r²SCAN run on GdCuSb₂ in P4/nmm, No. 129, (001)-oriented surface finished: E_vac − E_F = 4.85 eV
r²SCAN+rVV10 run on Pm2MgSe4 in Fd-3m finished: ΔE_f = -1.94 eV/atom
r²SCAN run on ordered inverse spinel MgIn₂O₄ in P4₁22, No. 91 finished: ΔE_f = -2.15 eV/atom
r²SCAN run on Ti₅Ir in Cmmm, No. 65 finished: K_0 = 137 GPa
r²SCAN+rVV10 run on Cs₃Mn₂Br₇ in I4/mmm, No. 139 finished: density ρ = 4.38 g/cm^3, energy above the lowest-energy combination of other phases = 15 meV per atom, E_coh = 3.32 eV/atom
r²SCAN+rVV10 run on LaGaTe2 in Cmcm, (131) surface finished: E_vac − E_F = 3.31 eV
DD-r²SCANH with spin-orbit coupling run on Cu6TaNbTe8 in P-4m2 finished: theoretical E_gap = 1.55 eV
r²SCAN run on FeCo₄Al₃ in P4/mmm, No. 123, (110)-oriented surface finished: molecular NH₃ adsorption energy (DFT, r2SCAN) = -0.78 eV